1. diamond (C), N_i, energetically preferred configuration in each charge state: HSE06 ΔEf (q = 0) at a hydrostatic volume change ΔV/V0 = -1.5% 432 meV, ΔEf (q = 0) at a hydrostatic volume change ΔV/V0 = +1.5% -421 meV, strain-induced change in formation energy of the defect in charge state 0, most favourable orientation, (001) biaxial strain of -2% 233 meV, strain-induced change in formation energy of the defect in charge state 0, most favourable orientation, (001) biaxial strain of +2% -1359 meV, formation energy at -1% strain under [110] uniaxial stress relative to the unstrained crystal, charge state 0, energetically most favourable orientation 45 meV, formation energy at +1% strain under [110] uniaxial stress relative to the unstrained crystal, charge state 0, energetically most favourable orientation -343 meV
2. ZnO, Y_Zn, energetically preferred configuration in each charge state: HSE06 (remark: not checked against measurements) formation energy relative to the unstrained crystal at -1.5% hydrostatic volume strain, charge +1, Fermi energy at the valence band edge 153 meV, formation energy relative to the unstrained crystal at +1.5% hydrostatic volume strain, charge +1, Fermi energy at the valence band edge -148 meV, change in defect formation energy at -2% biaxial strain in the (001) plane for charge state +1, with the Fermi level at the VBM 304 meV, change in defect formation energy at +2% biaxial strain in the (001) plane for charge state +1, with the Fermi level at the VBM -353 meV, ΔE^f (q = +1, EF = Ev, σ ∥ [100], ε = -1%) 62 meV, ΔE^f (q = +1, EF = Ev, σ ∥ [100], ε = +1%) -32 meV
3. 4H-SiC (P63mc), B_Si–B_C, energetically preferred configuration in each charge state: HSE06 (remark: the pair may not be bound; not checked against measurements) formation energy relative to the unstrained crystal at -1.5% hydrostatic volume strain, charge -2, Fermi energy at the valence band edge -21 meV, formation energy relative to the unstrained crystal at +1.5% hydrostatic volume strain, charge -2, Fermi energy at the valence band edge 15 meV, change in defect formation energy at -2% biaxial strain in the (001) plane for charge state -2, with the Fermi level at the VBM -226 meV, change in defect formation energy at +2% biaxial strain in the (001) plane for charge state -2, with the Fermi level at the VBM -167 meV, change in defect formation energy at -1% strain under uniaxial stress along [100] for charge state -2, most favorable orientation, Fermi level at the VBM -150 meV, change in defect formation energy at +1% strain under uniaxial stress along [100] for charge state -2, most favorable orientation, Fermi level at the VBM -68 meV
4. wurtzite AlN (P63mc), Si on Al's site next to a vacancy of N, in its lowest form at each charge: HSE06 (remark: not checked against measurements) formation energy relative to the unstrained crystal at -1.5% hydrostatic volume strain, charge -1, Fermi energy at the valence band edge -25 meV, formation energy relative to the unstrained crystal at +1.5% hydrostatic volume strain, charge -1, Fermi energy at the valence band edge 13 meV, change in defect formation energy at -2% biaxial strain in the (001) plane for charge state -1, with the Fermi level at the VBM -234 meV, change in defect formation energy at +2% biaxial strain in the (001) plane for charge state -1, with the Fermi level at the VBM 103 meV, change in defect formation energy at -1% strain under uniaxial stress along [100] for charge state -1, most favorable orientation, Fermi level at the VBM -55 meV, change in defect formation energy at +1% strain under uniaxial stress along [100] for charge state -1, most favorable orientation, Fermi level at the VBM -19 meV
5. bixbyite In2O3, Va_O, energetically preferred configuration in each charge state: HSE06 (remark: not checked against measurements) formation energy relative to the unstrained crystal at -1.5% hydrostatic volume strain, charge +2, Fermi energy at the valence band edge 61 meV, formation energy relative to the unstrained crystal at +1.5% hydrostatic volume strain, charge +2, Fermi energy at the valence band edge -66 meV, ΔEf at -2% biaxial strain in the (001) plane, lowest-energy defect orientation, q = +2, EF = E_VBM 122 meV, ΔEf at +2% biaxial strain in the (001) plane, lowest-energy defect orientation, q = +2, EF = E_VBM -58 meV, change in defect formation energy at -1% strain under uniaxial stress along [110] for charge state +2, most favorable orientation, Fermi level at the VBM -4 meV, change in defect formation energy at +1% strain under uniaxial stress along [110] for charge state +2, most favorable orientation, Fermi level at the VBM -35 meV
6. Si, N_i–H_i, energetically preferred configuration in each charge state: HSE06 ΔEf (q = 0) at a hydrostatic volume change ΔV/V0 = -1.5% 128 meV, ΔEf (q = 0) at a hydrostatic volume change ΔV/V0 = +1.5% -126 meV, strain-induced change in formation energy of the defect in charge state 0, most favourable orientation, (001) biaxial strain of +2% -217 meV, formation energy at -1% strain under [110] uniaxial stress relative to the unstrained crystal, charge state 0, energetically most favourable orientation -11 meV, formation energy at +1% strain under [110] uniaxial stress relative to the unstrained crystal, charge state 0, energetically most favourable orientation -113 meV
7. zinc-blende AlAs (F-43m), C on As's site next to O on As's site, in its lowest form at each charge: HSE06 (remark: not checked against measurements) ΔEf (q = 0) at a hydrostatic volume change ΔV/V0 = -1.5% -351 meV, ΔEf (q = 0) at a hydrostatic volume change ΔV/V0 = +1.5% 335 meV, strain-induced change in formation energy of the defect in charge state 0, most favourable orientation, (001) biaxial strain of -2% -552 meV, strain-induced change in formation energy of the defect in charge state 0, most favourable orientation, (001) biaxial strain of +2% 374 meV, formation energy at -1% strain under [110] uniaxial stress relative to the unstrained crystal, charge state 0, energetically most favourable orientation -172 meV, formation energy at +1% strain under [110] uniaxial stress relative to the unstrained crystal, charge state 0, energetically most favourable orientation 31 meV
8. α-quartz SiO2 (P3221), Hf on Si's site, in its lowest form at each charge: HSE06 (remark: not checked against measurements) ΔEf (q = 0) at a hydrostatic volume change ΔV/V0 = -1.5% 72 meV, ΔEf (q = 0) at a hydrostatic volume change ΔV/V0 = +1.5% -68 meV, strain-induced shift in formation energy under -2% in-plane biaxial strain on (001), charge state q = 0 182 meV, strain-induced shift in formation energy under +2% in-plane biaxial strain on (001), charge state q = 0 -164 meV, formation energy at -1% strain under [100] uniaxial stress relative to the unstrained crystal, charge state 0, energetically most favourable orientation -11 meV, formation energy at +1% strain under [100] uniaxial stress relative to the unstrained crystal, charge state 0, energetically most favourable orientation -70 meV